First-principles data

[DFT (r2SCAN)] amorphous 1:4:1 indium-gallium-zinc oxide, Ga atom (neighbours O at 1.84, 1.84, 1.85 and 1.86 Å; nearest metal Zn at 3.02 Å; 2.39 Å from the defect) at interstitial H (charge +1; as a hydroxyl; nearest metals Ga at 2.4 Å, Zn at 2.5 Å, Ga at 3.1 Å, Ga at 3.2 Å and Ga at 3.3 Å) (remark: such values missed their lab check; a learned potential made the glass; includes a lasting rearrangement of the glass): ⁷¹Ga QCC (C_Q) = 10.6 MHz, asymmetry ηQ of the quadrupole coupling tensor = 0.62
[DFT (r2SCAN)] amorphous Ga-Zn oxide (Ga:Zn = 5:1), Ga atom (with a share of the trapped electrons; neighbours O at 1.86, 1.89 and 1.90 Å; nearest metal Ga at 2.35 Å; 1.77 Å from the defect) at an O vacancy holding one H (charge -1; as H on metal; the missing O was bonded to 3 Ga; nearest metals Ga at 1.8 Å, Ga at 1.8 Å, Ga at 1.9 Å, Zn at 3.6 Å and Ga at 3.6 Å) (remark: such values missed their lab check; a learned potential made the glass; metals trap two of the electrons; the sign means little, as η is near 1): ⁷¹Ga QCC (C_Q) = -24.9 MHz, asymmetry ηQ of the quadrupole coupling tensor = 0.94
[DFT (r2SCAN)] amorphous gallium zinc oxide with an atomic Ga:Zn ratio of 1:1, Ga atom (bonded to 4 O; 3.52 Å from the defect) at an O vacancy (charge +2; the missing O was bonded to 2 Ga and 1 Zn; nearest metals Zn at 2.5 Å, Ga at 2.9 Å, Ga at 2.9 Å, Zn at 2.9 Å and Ga at 3.1 Å) (remark: such values missed their lab check; a learned potential made the glass; includes a lasting rearrangement of the glass): ⁷¹Ga QCC (C_Q) = 23.8 MHz, asymmetry ηQ of the quadrupole coupling tensor = 0.39
[LAK on r2SCAN geometries] amorphous Ga-Zn oxide (Ga:Zn = 2:1), Ga atom (bonded to 4 O; 3.88 Å from the defect) at an O vacancy holding one H (charge +1; as H on metal; the missing O was bonded to 3 Ga; nearest metals Ga at 1.8 Å, Ga at 1.9 Å, Ga at 2.9 Å, Ga at 3.5 Å and Zn at 3.5 Å) (remark: such values missed their lab check; a learned potential made the glass): ⁷¹Ga QCC (C_Q) = 21.9 MHz
[DFT (r2SCAN)] a-Ga2O3, Ga atom (bonded to 4 O; 3.17 Å from the defect) at an O vacancy (charge 0; the missing O was bonded to 3 Ga; nearest metals Ga at 1.6 Å, Ga at 1.7 Å, Ga at 1.8 Å, Ga at 3.2 Å and Ga at 3.4 Å) (remark: such values missed their lab check; a learned potential made the glass; the sign means little, as η is near 1): ⁷¹Ga QCC (C_Q) = 14.9 MHz, asymmetry ηQ of the quadrupole coupling tensor = 0.94
[HSE06 on r2SCAN geometries] amorphous 3:2:1 indium-gallium-zinc oxide, Ga atom (bonded to 4 O; 3.40 Å from the defect) at an O vacancy holding two H (charge +2; as one H on metal and a hydroxyl; the missing O was bonded to 2 In and 1 Ga; nearest metals In at 2.0 Å, In at 2.1 Å, Ga at 2.8 Å, Ga at 3.0 Å and Ga at 3.4 Å) (remark: such values missed their lab check; a learned potential made the glass): ⁷¹Ga QCC (C_Q) = 20.8 MHz
[HSE06 on r2SCAN geometries] amorphous 2:1:3 indium-gallium-zinc oxide, Ga atom (bonded to 4 O; 3.48 Å from the defect) at an O vacancy holding one H (charge +1; as H on metal; the missing O was bonded to 2 In and 2 Zn; nearest metals Zn at 2.0 Å, In at 2.1 Å, In at 2.4 Å, Zn at 2.5 Å and Zn at 3.5 Å) (remark: such values missed their lab check; a learned potential made the glass): ⁷¹Ga QCC (C_Q) = 15.1 MHz
[DFT (r2SCAN)] amorphous indium gallium oxide with an atomic In:Ga ratio of 1:5, Ga atom (bonded to 5 O; 3.70 Å from the defect) at an O vacancy (charge 0; the missing O was bonded to 3 Ga; nearest metals Ga at 1.5 Å, Ga at 1.8 Å, Ga at 2.4 Å, Ga at 2.9 Å and In at 3.6 Å) (remark: such values missed their lab check; a learned potential made the glass): ⁷¹Ga QCC (C_Q) = 18.5 MHz, asymmetry ηQ of the quadrupole coupling tensor = 0.68
[DFT (r2SCAN)] amorphous In-Ga oxide (In:Ga = 1:1), Ga atom (bonded to 4 O; 2.92 Å from the defect) at interstitial H (charge -1; as a hydroxyl; nearest metals Ga at 2.6 Å, In at 2.7 Å, In at 2.9 Å, In at 2.9 Å and Ga at 2.9 Å) (remark: such values missed their lab check; a learned potential made the glass; metals trap two of the electrons, and in HSE06 such forms are almost never as stable as charge +1): ⁷¹Ga QCC (C_Q) = -34.3 MHz, asymmetry ηQ of the quadrupole coupling tensor = 0.63
[DFT (r2SCAN)] amorphous 2:3:1 indium-gallium-zinc oxide, Ga atom (bonded to 4 O; 3.41 Å from the defect) at an O vacancy holding one H (charge +1; as H on metal; the missing O was bonded to 1 In and 2 Ga; nearest metals Ga at 1.8 Å, In at 2.2 Å, Ga at 2.5 Å, Ga at 3.4 Å and Ga at 3.8 Å) (remark: such values missed their lab check; a learned potential made the glass): ⁷¹Ga QCC (C_Q) = 7.6 MHz, asymmetry ηQ of the quadrupole coupling tensor = 0.62
[HSE06 on r2SCAN geometries] amorphous indium gallium oxide with an atomic In:Ga ratio of 1:2, Ga atom (with a share of the trapped electrons; neighbours O at 1.82, 1.98 and 1.99 Å; nearest metal Ga at 2.42 Å; 1.44 Å from the defect) at an O vacancy (charge 0; the missing O was bonded to 3 Ga; nearest metals Ga at 1.4 Å, Ga at 1.6 Å, Ga at 2.3 Å, In at 3.2 Å and In at 3.7 Å) (remark: such values missed their lab check; a learned potential made the glass; includes a lasting rearrangement of the glass): ⁷¹Ga QCC (C_Q) = -30.6 MHz, asymmetry ηQ of the quadrupole coupling tensor = 0.29
[r2SCAN with semicore states] amorphous gallium zinc oxide with an atomic Ga:Zn ratio of 1:2, Ga atom (bonded to 5 O at 1.81 to 2.08 Å), defect-free, quenched sample 5 (remark: such values missed their lab check; a learned potential made the glass): ⁷¹Ga QCC (C_Q) = -25.3 MHz